Calculated properties

## amorphous (SiO2)0.56(GeO2)0.24(MgO)0.2
r2SCAN+rVV10 results
remark: a learned potential made the glass
density: 2.88 g/cm³

## amorphous C13H27Si60 (1.908 g/cc)
r2SCAN+rVV10 results
remark: a learned potential made the glass; the alloy has partly unmixed
vibrational specific heat (harmonic, T = 100 K): 0.339 J g⁻¹ K⁻¹
vibrational specific heat (harmonic, T = 150 K): 0.521 J g⁻¹ K⁻¹
vibrational specific heat (harmonic, T = 200 K): 0.661 J g⁻¹ K⁻¹
vibrational specific heat (harmonic, T = 250 K): 0.767 J g⁻¹ K⁻¹
vibrational specific heat (harmonic, T = 300 K): 0.846 J g⁻¹ K⁻¹
vibrational specific heat (harmonic, T = 400 K): 0.957 J g⁻¹ K⁻¹